Relaxed structures from a DFT study of the aqueous equilibrium [Cd(C2H7O7P2)(H2O)4]⁺ ⇌ [Cd(C2H6O7P2)(H2O)4] + H⁺; ligand, in any protonation state: 1-hydroxyethane-1,1-diphosphonate

They can include metastable forms and fragments. Learned potentials proposed many of the starting structures.

A dissolved species (2 C, 1 Cd, 17 H, 12 O and 2 P atoms, charge +1, singlet), relaxed in B3LYP-D4 in a continuum of water:
34
pbc="F F F"
Cd -1.576 1.065 1.393
O 0.409 -2.272 -2.894
P 1.842 -1.727 -2.517
O 2.482 -0.828 -3.508
O 2.584 -3.1 -2.251
C 1.623 -0.855 -0.905
C 2.96 -0.413 -0.313
O 0.905 -1.711 -0.008
P 0.488 0.577 -1.257
O 0.203 1.352 -0.001
O 1.362 1.535 -2.191
O -0.697 0.005 -2.003
H 2.782 0.147 0.617
H 3.574 -1.297 -0.079
H 3.516 0.225 -1.012
O -2.697 2.978 0.603
O -0.547 2.495 2.94
O -3.319 0.783 2.934
O -0.464 -0.816 2.197
O -2.752 -0.104 -0.266
H -2.935 -1.017 0.006
H 0.058 -1.167 1.433
H -1.051 2.561 3.768
H -2.083 3.709 0.423
H -4.137 0.484 2.505
H 1.768 1.064 -2.95
H 0.33 2.171 3.204
H -1.069 -1.53 2.45
H -3.123 0.105 3.602
H -3.127 2.796 -0.249
H 1.485 -2.44 0.272
H -2.087 -0.17 -1.001
H -0.264 -1.555 -2.722
H 3.557 -3.049 -2.22

A dissolved species (2 C, 1 Cd, 19 H, 13 O and 2 P atoms, charge +1, singlet), relaxed in B3LYP-D4 in a continuum of water:
37
pbc="F F F"
Cd -1.764 -0.465 0.313
O 1.419 0.19 1.772
P 2.815 0.123 1.044
O 3.904 0.868 1.711
O 3.124 -1.428 0.976
C 2.531 0.643 -0.703
C 2.214 2.138 -0.794
O 3.768 0.328 -1.352
P 1.188 -0.402 -1.452
O -0.163 0.19 -1.144
O 1.472 -0.306 -3.029
O 1.433 -1.838 -1.054
H 2.041 2.417 -1.844
H 3.066 2.719 -0.412
H 1.318 2.395 -0.215
O -0.949 -1.164 2.444
O -3.127 1.404 -0.269
O -3.742 -1.188 1.377
O -0.702 1.633 1.435
O -0.925 -2.71 -0.029
O -2.993 -1.308 -1.62
H 0.741 0.916 1.6
H 2.535 -1.864 0.296
H 3.7 0.578 -2.288
H 1.134 0.502 -3.454
H -1.313 -0.635 3.172
H 0.001 -0.935 2.418
H -3.774 1.16 -0.95
H -2.6 2.115 -0.668
H -4.535 -0.775 0.998
H -3.764 -0.957 2.32
H -0.746 2.42 0.868
H -1.103 1.897 2.279
H -0.783 -3.115 0.841
H -0.018 -2.545 -0.391
H -2.635 -2.197 -1.777
H -2.765 -0.805 -2.419

A dissolved species (2 C, 1 Cd, 15 H, 11 O and 2 P atoms, charge +1, singlet), relaxed in B3LYP-D4 in a continuum of water:
31
pbc="F F F"
Cd -0.894 -1.142 -1.242
O 2.738 0.151 2.587
P 2.427 0.292 1.051
O 2.676 -0.911 0.217
O 3.356 1.519 0.677
C 0.668 0.851 0.982
C 0.515 2.249 1.581
O 0.298 0.838 -0.409
P -0.365 -0.406 1.896
O -0.597 -1.572 0.967
O -1.817 0.273 2.054
O 0.291 -0.652 3.221
H 0.796 2.255 2.643
H -0.534 2.571 1.495
H 1.152 2.965 1.043
O -0.945 -0.085 -3.316
O -2.008 -3.052 -1.926
O 1.177 -2.045 -1.688
O -2.915 -0.112 -0.601
H 1.94 -0.217 3.074
H 3.596 1.58 -0.265
H -0.199 1.646 -0.619
H -1.896 0.96 2.738
H -0.459 0.756 -3.306
H -1.844 0.145 -3.602
H -1.621 -3.446 -2.725
H -2.939 -2.884 -2.149
H 1.512 -1.781 -2.559
H 1.786 -1.627 -1.024
H -3.1 0.691 -1.116
H -2.794 0.192 0.321

A dissolved species (2 C, 1 Cd, 13 H, 10 O and 2 P atoms, charge +1, singlet), relaxed in B3LYP-D4 in a continuum of water:
28
pbc="F F F"
Cd -0.691 1.245 0.988
O 0.147 1.646 -1.092
P 0.768 0.509 -1.872
O 2.237 0.548 -2.171
O 0.002 0.317 -3.26
C 0.453 -1.039 -0.877
C 0.541 -2.31 -1.715
O -0.854 -0.857 -0.307
P 1.677 -1.019 0.51
O 1.273 0.046 1.48
O 1.793 -2.449 1.167
O 3.092 -0.875 -0.148
H 0.335 -3.189 -1.087
H 1.544 -2.42 -2.151
H -0.196 -2.27 -2.528
O 0.072 3.137 2.063
O -1.671 0.392 2.899
O -2.783 2.046 0.398
H -2.848 2.199 -0.56
H -2.47 -0.13 2.712
H 0.72 3.626 1.528
H -3.494 1.416 0.602
H -1.16 -1.676 0.121
H -0.959 0.47 -3.22
H 3.03 -0.285 -0.967
H -0.635 3.775 2.252
H -1.073 -0.219 3.361
H 1.15 -2.636 1.875

A dissolved species with 12 outer waters (2 C, 1 Cd, 41 H, 24 O and 2 P atoms, charge +1, singlet), relaxed in B3LYP-D4 in a continuum of water:
70
pbc="F F F"
Cd -0.856 1.165 1.317
O 0.478 -2.349 -3.162
P 1.984 -1.914 -2.948
O 2.605 -1.262 -4.141
O 2.669 -3.245 -2.514
C 1.942 -0.779 -1.49
C 3.321 -0.164 -1.252
O 1.595 -1.533 -0.319
P 0.637 0.536 -1.725
O 0.542 1.344 -0.458
O 1.151 1.524 -2.849
O -0.617 -0.201 -2.171
H 3.29 0.45 -0.34
H 4.072 -0.956 -1.113
H 3.623 0.47 -2.094
O -2.343 2.877 0.749
O 0.347 2.854 2.415
O -2.037 0.54 3.245
O 0.712 -0.461 2.024
O -2.182 -0.322 0.022
H -2.243 -1.243 0.378
H 1.057 -0.873 1.193
H -0.111 2.969 3.28
H -2.676 3.3 1.587
H -3.013 0.65 3.116
H 1.071 1.218 -3.812
H 1.221 2.448 2.636
H 0.207 -1.151 2.514
H -1.851 -0.418 3.391
H -3.138 2.443 0.362
H 0.91 -2.226 -0.48
H -1.697 -0.383 -0.841
H -0.143 -1.595 -2.888
H 3.705 -3.287 -2.573
O 2.593 1.351 2.859
H 2.871 1.257 3.783
H 2.015 0.574 2.678
O -1.144 -2.032 3.289
H -1.584 -2.485 2.526
H -1.076 -2.684 4.003
O -4.625 1.225 2.766
H -5.41 0.807 3.15
H -4.725 1.163 1.786
O -2.233 -2.873 0.965
H -1.55 -3.27 0.369
H -3.035 -3.406 0.859
O 5.204 -3.305 -2.648
H 5.401 -2.54 -3.254
H 5.523 -4.096 -3.111
O -1.288 2.777 4.621
H -1.526 1.856 4.362
H -1.098 2.761 5.57
O 5.352 -1.108 -4.217
H 4.369 -1.083 -4.281
H 5.665 -1.252 -5.123
O -4.396 1.192 0.048
H -5.017 1.117 -0.691
H -3.689 0.512 -0.093
O -3.412 3.748 3.082
H -3.977 2.945 3.099
H -2.704 3.55 3.734
O -0.171 -3.628 -0.613
H -0.259 -3.604 -1.582
H 0.29 -4.46 -0.419
O 1.137 0.687 -5.315
H 1.667 -0.11 -5.069
H 0.281 0.345 -5.617
O -0.911 4.427 -1.065
H -1.443 3.916 -0.414
H -1.331 5.298 -1.095

A dissolved species with 12 outer waters (2 C, 1 Cd, 39 H, 23 O and 2 P atoms, charge +1, singlet), relaxed in B3LYP-D4 in a continuum of water:
67
pbc="F F F"
Cd -1.683 -0.845 0.149
O 3.194 -0.416 2.532
P 2.46 -0.275 1.136
O 2.085 -1.581 0.511
O 3.467 0.569 0.309
C 0.954 0.737 1.484
C 1.341 2.164 1.877
O 0.162 0.71 0.293
P -0.032 -0.084 2.832
O -0.798 -1.229 2.208
O -1.119 0.988 3.272
O 0.928 -0.426 3.947
H 1.919 2.168 2.81
H 0.435 2.766 2.024
H 1.949 2.625 1.087
O -2.157 0.044 -1.975
O -3.409 -2.352 0.126
O -0.113 -2.176 -0.92
O -2.983 0.912 1.097
H 2.52 -0.526 3.263
H 3.378 0.601 -0.746
H 0.114 1.605 -0.142
H -0.828 1.75 3.886
H -1.333 0.035 -2.495
H -2.406 0.991 -1.829
H -3.723 -2.352 -0.814
H -4.132 -1.921 0.65
H 0.004 -1.775 -1.814
H 0.715 -1.947 -0.422
H -2.963 1.637 0.425
H -2.471 1.217 1.873
O -2.718 2.537 -1.071
H -3.297 3.223 -1.436
H -1.795 2.892 -1.099
O 2.883 -1.739 -3.264
H 3.018 -2.44 -2.563
H 3.367 -2.037 -4.05
O 0.698 -4.817 -1.288
H 0.263 -3.939 -1.194
H 0.433 -5.136 -2.164
O 3.151 -3.453 -1.225
H 2.9 -2.799 -0.535
H 2.367 -4.046 -1.279
O -0.063 2.964 -1.104
H 0.345 2.632 -1.946
H 0.452 3.739 -0.833
O -0.423 2.87 4.903
H -0.14 3.671 4.435
H 0.406 2.481 5.287
O 1.688 1.428 5.8
H 2.567 1.754 5.556
H 1.48 0.725 5.136
O 0.308 -0.906 -3.353
H -0.149 -1.281 -4.122
H 1.243 -1.24 -3.413
O -5.079 -0.817 1.635
H -4.466 -0.063 1.481
H -5.921 -0.55 1.235
O 3.373 0.707 -2.177
H 3.285 -0.194 -2.58
H 2.59 1.199 -2.518
O 1.041 1.761 -3.242
H 1.094 2.185 -4.112
H 0.669 0.86 -3.398
O -4.018 -1.958 -2.506
H -3.654 -2.612 -3.122
H -3.371 -1.218 -2.503

A dissolved species with 12 outer waters (2 C, 1 Cd, 43 H, 25 O and 2 P atoms, charge +1, singlet), relaxed in B3LYP-D4 in a continuum of water:
73
pbc="F F F"
Cd -1.181 1.187 1.305
O 0.327 -1.534 -3.48
P 1.833 -1.141 -3.16
O 2.387 -0.08 -4.055
O 2.544 -2.52 -3.208
C 1.807 -0.5 -1.432
C 3.228 -0.26 -0.919
O 1.074 -1.358 -0.568
P 0.778 1.045 -1.495
O 0.631 1.653 -0.124
O 1.64 2.072 -2.365
O -0.514 0.665 -2.194
H 3.183 0.173 0.09
H 3.768 -1.217 -0.866
H 3.787 0.425 -1.572
O -2.162 2.299 -0.659
O -0.147 2.441 2.99
O -2.547 0.013 2.891
O 0.494 -0.487 1.934
O -1.987 -0.624 -0.081
H -1.681 -1.542 0.156
H 0.765 -0.869 1.063
H -0.734 2.402 3.77
H -1.837 1.786 -1.427
H -3.402 -0.148 2.432
H 1.972 1.651 -3.19
H 0.708 2.03 3.259
H 0.065 -1.212 2.441
H -2.712 0.646 3.628
H -3.14 2.214 -0.612
H 1.294 -2.321 -0.654
H -1.603 -0.417 -0.956
H -0.272 -0.807 -3.145
H 3.588 -2.522 -3.269
O -2.854 2.966 2.053
H -2.44 3.757 1.638
H -3.657 2.787 1.514
O -4.481 -0.432 0.974
H -5.069 -1.193 0.852
H -3.68 -0.605 0.422
O 2.208 1.077 3.301
H 2.525 0.705 4.137
H 1.708 0.356 2.841
O -4.762 2.15 0.22
H -5.627 2.474 -0.071
H -4.876 1.197 0.457
O -2.524 2.165 4.577
H -2.819 2.66 3.775
H -3.045 2.499 5.321
O -1.463 4.733 0.428
H -1.915 5.487 0.021
H -1.63 3.974 -0.175
O -1.389 -3.15 0.672
H -0.533 -3.497 0.344
H -1.267 -3.009 1.635
O 2.75 2.903 1.179
H 2.754 2.354 1.987
H 2.018 2.51 0.656
O -1.124 -2.258 3.282
H -1.749 -1.493 3.317
H -1.056 -2.612 4.18
O 5.064 -2.477 -3.347
H 5.234 -1.555 -3.683
H 5.395 -3.073 -4.037
O 5.141 0.099 -4.152
H 5.436 0.251 -5.063
H 4.157 0.138 -4.187
O 0.991 -4.01 -0.594
H 1.66 -4.683 -0.403
H 0.592 -4.243 -1.471
O -0.247 -4.29 -2.998
H -1.194 -4.463 -2.888
H -0.186 -3.343 -3.237
